Simulation summary

| compound | case | method | remark | result |
|---|---|---|---|---|
| c-[C(CHCH)CHCHCHCHCH]* + O* → c-[C(CHCH)CCHCHCHCH]* + OH* on Mo(321) | - | harmonic transition-state theory on optB88-vdW//rev-vdW-DF2 | the same calculation in rev-vdW-DF2 missed its lab check on barriers; the barrier may be too low, as DFT didn't follow the whole path; a lower minimum lies just before the saddle | base-10 logarithm of the per-site forward rate constant in s⁻¹ at 200 °C and unit coverages -1.0; base-10 logarithm of the per-site forward rate constant in s⁻¹ at 300 °C and unit coverages 1.4; base-10 logarithm of the per-site forward rate constant in s⁻¹ at 400 °C and unit coverages 3.1 |
| surface reaction CHCHCHCC_ads → CCHCHCC_ads + H_ads on single-crystal Ru(10-11) | - | harmonic transition-state theory on optB88-vdW//rev-vdW-DF2 | the same calculation in rev-vdW-DF2 missed its lab check on barriers | log10 k_fwd (s⁻¹) at 200 °C 8.9; log10 k_fwd (s⁻¹) at 300 °C 9.7; log10 k_fwd (s⁻¹) at 400 °C 10.3; lg(k_rev/s⁻¹) at 300 °C, site-normalised, unit coverages 6.1 |
| the reaction CH3NH2* → CH3* + NH2* on Si-terminated NiSi2(111) | - | harmonic transition-state theory on rev-vdW-DF2 | this method missed its lab check on barriers | log10 k_fwd (s⁻¹) at 200 °C -4.8; log10 k_fwd (s⁻¹) at 300 °C -1.7; log10 k_fwd (s⁻¹) at 400 °C 0.5; lg(k_rev/s⁻¹) at 300 °C, site-normalised, unit coverages -12.1; log₁₀ of the surface reaction probability per collision from the gas phase at 300 °C -9.5 |
| the reaction HN(CH3)2* → N(CH3)2* + H* on Mo/N-terminated β-Mo2N(001) | - | harmonic transition-state theory on RPBE//rev-vdW-DF2 | - | log10 k_fwd (s⁻¹) at 200 °C 2.8; log10 k_fwd (s⁻¹) at 300 °C 4.7; log10 k_fwd (s⁻¹) at 400 °C 6.0; lg(k_rev/s⁻¹) at 300 °C, site-normalised, unit coverages 4.6; log₁₀ of the surface reaction probability per collision from the gas phase at 300 °C -8.4 |
| elementary step Al(CH2CHCH2)I* → AlI* + CH2CHCH2* on IrAl(110) with mixed Al/Ir termination | - | harmonic transition-state theory on RPBE//rev-vdW-DF2 | - | log10 k_fwd (s⁻¹) at 200 °C 8.5; log10 k_fwd (s⁻¹) at 300 °C 9.2; log10 k_fwd (s⁻¹) at 400 °C 9.7; lg(k_rev/s⁻¹) at 300 °C, site-normalised, unit coverages 4.7 |
| elementary step CH3NH2* + * → CH3* + NH2* on Si-terminated NbSi2(10-12) | - | harmonic transition-state theory on r2SCAN+rVV10//rev-vdW-DF2 | the same calculation in rev-vdW-DF2 missed its lab check on barriers; the surface itself rearranges | log10 k_fwd (s⁻¹) at 200 °C -2.3; log10 k_fwd (s⁻¹) at 300 °C 0.6; log10 k_fwd (s⁻¹) at 400 °C 2.7 |
| elementary step CH2OH* → CH2* + OH* on θ-CuAl2(001) with Al termination | - | harmonic transition-state theory on r2SCAN+rVV10//rev-vdW-DF2 | the same calculation in rev-vdW-DF2 missed its lab check on barriers | log10 k_fwd (s⁻¹) at 200 °C 7.7; log10 k_fwd (s⁻¹) at 300 °C 8.7; log10 k_fwd (s⁻¹) at 400 °C 9.5; lg(k_rev/s⁻¹) at 300 °C, site-normalised, unit coverages -13.1 |
| the reaction SiClF2* → SiClF* + F* on Si-terminated C49-TiSi2(021) (axes a < c < b) | - | harmonic transition-state theory on rev-vdW-DF2 | this method missed its lab check on barriers | log10 k_fwd (s⁻¹) at 200 °C 5.9; log10 k_fwd (s⁻¹) at 300 °C 7.1; log10 k_fwd (s⁻¹) at 400 °C 7.9; lg(k_rev/s⁻¹) at 300 °C, site-normalised, unit coverages 7.3 |
| hfac* → CF3C(O)CC(CF3)O* + H* on the Rh(111) surface | hfac: hexafluoroacetylacetonate | harmonic transition-state theory on rev-vdW-DF2 | this method missed its lab check on barriers | log10 k_fwd (s⁻¹) at 200 °C 6.0; log10 k_fwd (s⁻¹) at 300 °C 7.4; log10 k_fwd (s⁻¹) at 400 °C 8.3; lg(k_rev/s⁻¹) at 300 °C, site-normalised, unit coverages 7.4 |
| dissociation of adsorbed SiH2F into adsorbed SiH2 and adsorbed F on the Ru/Si-terminated (110) surface of CsCl-type RuSi | - | harmonic transition-state theory on RPBE//rev-vdW-DF2 | - | log10 k_fwd (s⁻¹) at 200 °C 2.6; log10 k_fwd (s⁻¹) at 300 °C 4.3; log10 k_fwd (s⁻¹) at 400 °C 5.5; lg(k_rev/s⁻¹) at 300 °C, site-normalised, unit coverages 11.2 |
| surface reaction CH3CH2CH2CH2_ads → CH3CH2CH2CH_ads + H_ads on single-crystal Co(0001) | - | harmonic transition-state theory on RPBE//rev-vdW-DF2 | - | log10 k_fwd (s⁻¹) at 200 °C 8.5; log10 k_fwd (s⁻¹) at 300 °C 9.3; log10 k_fwd (s⁻¹) at 400 °C 10.0; lg(k_rev/s⁻¹) at 300 °C, site-normalised, unit coverages 7.4 |
| the reaction AlH3Br* → AlH3* + Br* on Al-terminated Al3Ti(110) | - | harmonic transition-state theory on optB88-vdW//rev-vdW-DF2 | the same calculation in rev-vdW-DF2 missed its lab check on barriers | log10 k_fwd (s⁻¹) at 200 °C 9.8; log10 k_fwd (s⁻¹) at 300 °C 10.4; log10 k_fwd (s⁻¹) at 400 °C 10.8; lg(k_rev/s⁻¹) at 300 °C, site-normalised, unit coverages 10.6 |
| Zn(C2H5)2* → Zn(C2H5)* + C2H5* on Ir(111) precovered with 15.5 Zn atoms/nm² | surface cell area 1.03 nm² | harmonic transition-state theory on optB88-vdW//rev-vdW-DF2 | the same calculation in rev-vdW-DF2 missed its lab check on clean surfaces' barriers; may be too fast, as any rise to the separated fragments isn't counted | log10 k_fwd (s⁻¹) at 200 °C 9.9; log10 k_fwd (s⁻¹) at 300 °C 10.3; log10 k_fwd (s⁻¹) at 400 °C 10.5; log₁₀ of the surface reaction probability per collision from the gas phase at 300 °C -1.2 |
| SiI2N(CH3)2* decomposition to N(CH3)2* and SiI2* over the Si-terminated (210) facet of TiSi (lattice parameters ordered b < c < a) | - | harmonic transition-state theory on optB88-vdW//rev-vdW-DF2 | the same calculation in rev-vdW-DF2 missed its lab check on barriers; the barrier may be too low, as DFT didn't follow the whole path | log10 k_fwd (s⁻¹) at 200 °C -3.2; log10 k_fwd (s⁻¹) at 300 °C -0.6; log10 k_fwd (s⁻¹) at 400 °C 1.3 |
| the reaction SiHCl3* → SiCl3* + H* on Si-terminated PtSi(011) (axes b < a < c) | - | harmonic transition-state theory on optB88-vdW//rev-vdW-DF2 | the same calculation in rev-vdW-DF2 missed its lab check on barriers | log10 k_fwd (s⁻¹) at 200 °C 8.7; log10 k_fwd (s⁻¹) at 300 °C 9.2; log10 k_fwd (s⁻¹) at 400 °C 9.7; lg(k_rev/s⁻¹) at 300 °C, site-normalised, unit coverages -1.4; log₁₀ of the surface reaction probability per collision from the gas phase at 300 °C -2.8 |
| HCO* → CO* + H* on Al/Co-terminated CoAl(110) | - | harmonic transition-state theory on r2SCAN+rVV10//rev-vdW-DF2 | the same calculation in rev-vdW-DF2 missed its lab check on barriers; the saddle is mainly another motion than the bond's breaking; the slab's lower magnetic state isn't used | log10 k_fwd (s⁻¹) at 200 °C 5.6; log10 k_fwd (s⁻¹) at 300 °C 6.9; log10 k_fwd (s⁻¹) at 400 °C 7.9; lg(k_rev/s⁻¹) at 300 °C, site-normalised, unit coverages -5.5 |
| the reaction Al(N(CH3)2)(Me-amd)* → Al(Me-amd)* + N(CH3)2* on Al/Rh-terminated RhAl(110) | Me-amd: N,N'-dimethylacetamidinate | harmonic transition-state theory on rev-vdW-DF2 | this method missed its lab check on barriers | log10 k_fwd (s⁻¹) at 200 °C 4.5; log10 k_fwd (s⁻¹) at 300 °C 6.0; log10 k_fwd (s⁻¹) at 400 °C 7.1; lg(k_rev/s⁻¹) at 300 °C, site-normalised, unit coverages 8.9 |
| Al(CH3)2Cl2* → Al(CH3)2Cl* + Cl* on Al/Sc-terminated Al3Sc(111) | - | harmonic transition-state theory on optB88-vdW//rev-vdW-DF2 | the same calculation in rev-vdW-DF2 missed its lab check on barriers | log10 k_fwd (s⁻¹) at 200 °C 11.1; log10 k_fwd (s⁻¹) at 300 °C 11.3; log10 k_fwd (s⁻¹) at 400 °C 11.5; lg(k_rev/s⁻¹) at 300 °C, site-normalised, unit coverages 8.9 |
| the reaction CH2CH* → CH2* + CH* on Cu(111) | - | harmonic transition-state theory on RPBE//rev-vdW-DF2 | - | log10 k_fwd (s⁻¹) at 200 °C -4.9; log10 k_fwd (s⁻¹) at 300 °C -1.9; log10 k_fwd (s⁻¹) at 400 °C 0.3; lg(k_rev/s⁻¹) at 300 °C, site-normalised, unit coverages 10.5 |
| elementary step CH3C(CH)NCHCHNC(CH)CH3* → CH3C(CH)NCHCHN* + CH3CCH* on NiAl(110) with mixed Al/Ni termination | - | harmonic transition-state theory on optB88-vdW//rev-vdW-DF2 | the same calculation in rev-vdW-DF2 missed its lab check on barriers | log10 k_fwd (s⁻¹) at 200 °C -1.5; log10 k_fwd (s⁻¹) at 300 °C 1.0; log10 k_fwd (s⁻¹) at 400 °C 2.8; lg(k_rev/s⁻¹) at 300 °C, site-normalised, unit coverages -2.1 |
| dissociation of adsorbed SiCl2SiCl3 into adsorbed SiCl3 and SiCl2 on the Si-terminated (112) surface of tetragonal MoSi2 | - | harmonic transition-state theory on rev-vdW-DF2 | this method missed its lab check on barriers; only an estimate, as no saddle converged | log10 k_fwd (s⁻¹) at 200 °C 6.4; log10 k_fwd (s⁻¹) at 300 °C 7.4; log10 k_fwd (s⁻¹) at 400 °C 8.1; lg(k_rev/s⁻¹) at 300 °C, site-normalised, unit coverages 3.1 |
| the reaction SiH3Cl* → SiH3* + Cl* on Si-terminated CoSi2(111) | - | harmonic transition-state theory on r2SCAN+rVV10//rev-vdW-DF2 | the same calculation in rev-vdW-DF2 missed its lab check on barriers | log10 k_fwd (s⁻¹) at 200 °C 3.6; log10 k_fwd (s⁻¹) at 300 °C 5.1; log10 k_fwd (s⁻¹) at 400 °C 6.1; lg(k_rev/s⁻¹) at 300 °C, site-normalised, unit coverages -2.9; log₁₀ of the surface reaction probability per collision from the gas phase at 300 °C -7.6 |
| reaction CH2CO* + O* → CHCO* + OH* on the Ni(111) surface | - | harmonic transition-state theory on r2SCAN+rVV10//rev-vdW-DF2 | the same calculation in rev-vdW-DF2 missed its lab check on barriers | base-10 logarithm of the per-site forward rate constant in s⁻¹ at 200 °C and unit coverages 4.0; base-10 logarithm of the per-site forward rate constant in s⁻¹ at 300 °C and unit coverages 5.7; base-10 logarithm of the per-site forward rate constant in s⁻¹ at 400 °C and unit coverages 6.8; lg(k_rev/s⁻¹) at 300 °C, site-normalised, unit coverages 2.0 |